We ran HSE06 on Y3ScRh4Te4 in P-43m and found that its ρ is 7.740 g/cm^3, its average nearest-neighbor distance is 2.755 Å, its a-axis lattice constant is 6.421 Å, its mean nearest-neighbour (NN) distance of scandium for a coordination number of 4 is 2.704 Å and its mean nearest-neighbour (NN) distance of yttrium for a coordination number of 4 is 2.807 Å.
We ran r²SCAN on monoclinic Fe3Pt6Mn2Ni in C2/m, no. 12 (remark: not the ground state) and found that its ρ is 14.67 g/cm^3, its average nearest-neighbor distance is 2.645 Å, its a-axis lattice constant is 9.139 Å, its cell parameter along the b axis is 5.616 Å, its cell parameter along the c axis is 6.668 Å and its β (conventional cell) is 94.81 °.
When orthorhombic Mn2Fe2Pd5PtNi6 in Fmmm, no. 69 is calculated with PBEsol, the ρ is 10.78 g/cm^3, the average nearest-neighbor distance is 2.546 Å, the a-axis lattice constant is 7.295 Å, the cell parameter along the b axis is 7.391 Å, the cell parameter along the c axis is 14.87 Å and the mean nearest-neighbour (NN) distance of platinum for a coordination number of 12 is 2.657 Å.
We ran r²SCAN on rhombohedral Sb3AsAg4Se8 in R-3m, no. 166 and found that its ρ is 6.709 g/cm^3, its average nearest-neighbor distance is 2.826 Å, its a-axis lattice constant is 8.102 Å, its cell parameter along the c axis is 19.64 Å, its mean nearest-neighbour (NN) distance of antimony for a coordination number of 6 is 2.880 Å and its mean nearest-neighbour (NN) distance of arsenic for a coordination number of 6 is 2.788 Å.
We ran rVV10 on monoclinic Hf2TeSe5 in Pm, no. 6 and found that its ρ is 7.233 g/cm^3, its average nearest-neighbor distance is 2.680 Å, its a-axis lattice constant is 5.464 Å, its cell parameter along the b axis is 3.753 Å, its cell parameter along the c axis is 9.923 Å and its β (conventional cell) is 97.08 °.
When Mg4Zr4ZnCd in Cmmm is calculated with r²SCAN, the ρ is 4.998 g/cm^3, the average nearest-neighbor distance is 3.050 Å, the a-axis lattice constant is 4.463 Å, the cell parameter along the b axis is 21.34 Å, the cell parameter along the c axis is 4.464 Å and the mean nearest-neighbour (NN) distance of zinc for a coordination number of 12 is 3.053 Å.
When Cu2SnGeO6 in Pmm2 is calculated with r²SCAN+D3(BJ), the ρ is 5.798 g/cm^3, the average nearest-neighbor distance is 1.882 Å, the a-axis lattice constant is 3.077 Å, the cell parameter along the b axis is 7.778 Å, the cell parameter along the c axis is 4.959 Å and the mean nearest-neighbour (NN) distance of germanium for a coordination number of 4 is 1.782 Å.
We ran PBEsol on triclinic Sn5Si6Ge in P1, no. 1 and found that its ρ is 5.122 g/cm^3, its average nearest-neighbor distance is 2.508 Å, its a-axis lattice constant is 6.101 Å, its cell parameter along the b axis is 6.126 Å, its cell parameter along the c axis is 7.242 Å and its mean nearest-neighbour (NN) distance of germanium for a coordination number of 4 is 2.611 Å.
When DyAgCu3Au in Cm is calculated with PBEsol, the ρ is 11.62 g/cm^3, the average nearest-neighbor distance is 2.671 Å, the mean nearest-neighbour (NN) distance of copper for a coordination number of 6 is 2.546 Å and the mean nearest-neighbour (NN) distance of gold for a coordination number of 6 is 2.569 Å.
When orthorhombic vanadium monoselenide (VSe) in Pnma, no. 62 is calculated with r²SCAN, the ρ is 6.765 g/cm^3, the average nearest-neighbor distance is 2.447 Å, the a-axis lattice constant is 6.356 Å, the cell parameter along the b axis is 3.367 Å, the cell parameter along the c axis is 5.960 Å and the mean nearest-neighbour (NN) distance of selenium for a coordination number of 6 is 2.587 Å.
We ran r²SCAN on orthorhombic Cd5Sn3S8 in Pmm2, no. 25 and found that its ρ is 5.544 g/cm^3, its average nearest-neighbor distance is 2.736 Å, its a-axis lattice constant is 3.952 Å, its cell parameter along the b axis is 11.30 Å, its cell parameter along the c axis is 7.878 Å and its mean nearest-neighbour (NN) distance of cadmium for a coordination number of 6 is 2.765 Å.
We ran PBEsol on monoclinic CuAgCdGeTe4 in C2, no. 5 and found that its ρ is 6.084 g/cm^3, its average nearest-neighbor distance is 2.609 Å, its mean nearest-neighbour (NN) distance of copper for a coordination number of 4 is 2.535 Å and its mean nearest-neighbour (NN) distance of silver for a coordination number of 4 is 2.722 Å.
When Hf4Co2Ni2Si5Ge3 in Cm is calculated with r²SCAN, the ρ is 9.443 g/cm^3, the average nearest-neighbor distance is 2.426 Å, the a-axis lattice constant is 10.63 Å, the cell parameter along the b axis is 7.656 Å, the cell parameter along the c axis is 6.277 Å and the β (conventional cell) is 115.9 °.
We ran PBEsol on monoclinic Pb4Ge2TeSe5 in C2/m, no. 12 and found that its ρ is 7.748 g/cm^3, its average nearest-neighbor distance is 2.903 Å, its a-axis lattice constant is 7.300 Å, its cell parameter along the b axis is 12.77 Å, its cell parameter along the c axis is 7.306 Å and its β (conventional cell) is 109.6 °.
When monoclinic Mn2FeCo5Ni12 in Pm, no. 6 is calculated with r²SCAN, the ρ is 8.828 g/cm^3, the average nearest-neighbor distance is 2.452 Å, the a-axis lattice constant is 7.881 Å, the cell parameter along the b axis is 3.504 Å, the cell parameter along the c axis is 7.933 Å and the β (conventional cell) is 90.52 °.
When tetragonal YCoRhB2C in I-4m2, no. 119 is calculated with r²SCAN, the ρ is 6.877 g/cm^3, the average nearest-neighbor distance is 1.886 Å, the mean nearest-neighbour (NN) distance of rhodium for a coordination number of 4 is 2.129 Å and the mean nearest-neighbour (NN) distance of cobalt for a coordination number of 4 is 2.129 Å.